Within DFT (PBEsol), MoAg (space group Cmmm, No. 65) (+1.5% uniaxial strain along [100]) is found to have a largest Ag–ligand distance in the first coordination shell of 3.403 Å.

RbAgAu6S4 (space group Cm) was studied in DFT (PBE), where its largest Ag–ligand distance in the first coordination shell equals 2.861 Å.

Within DFT (PBEsol), Ag3Cu3SnSb (space group Pmm2) (at 16 GPa) is found to have a largest Ag–ligand distance in the first coordination shell of 2.902 Å and a relative change in volume ΔV/V<sub>0</sub> of -10.46 %.

Within DFT (PBEsol), Co<sub>3</sub>Ag (space group Pmmm, No. 47) (-1.5% biaxial strain in the (001) plane) is found to have a largest Ag–ligand distance in the first coordination shell of 2.740 Å and a strain perpendicular to the (001) plane of 2.102 %.

Within r2SCAN meta-GGA, NbRhCoAg (space group Pmmm) (+3% biaxial strain in the (001) plane) is found to have a largest Ag–ligand distance in the first coordination shell of 2.852 Å and a strain perpendicular to the (001) plane of -3.098 %.

AgBiO<sub>2</sub> (space group Pmc2<sub>1</sub>, No. 26) (-1% biaxial strain in the (001) plane) was studied in DFT (PBE), where its largest Ag–ligand distance in the first coordination shell equals 2.544 Å.

Within DFT (PBE), Co<sub>2</sub>Ag<sub>2</sub>Al<sub>3</sub> (space group Cm, No. 8) (-2% uniaxial strain along [001]) is found to have a largest Ag–ligand distance in the first coordination shell of 3.407 Å and a mean strain normal to the load axis of 0.583 %.

Within DFT (PBEsol), Au<sub>3</sub>Ag<sub>3</sub>Sn<sub>2</sub> (space group Pmm2, No. 25) is found to have a largest Ag–ligand distance in the first coordination shell of 3.080 Å.